DFT results

| compound | symmetry | method | static dielectric constant |
|---|---|---|---|
| BC₂N | No. 25 | GGA-PBE | 7 |
| GaBN2 | P3m1 | GGA-PBEsol | 10 |